bare MgO(100), Mo atom (bonded to 6 C) of intact adsorbed Mo(CO)6, coverage 0.71 per nm²
functional: r2SCAN+rVV10
remark: a bond of the surface opens
shortest bond length Mo-C: 2.00 Å
longest bond length Mo-C: 2.29 Å
height above the adsorbate-free surface's top heavy atom: 3.3 Å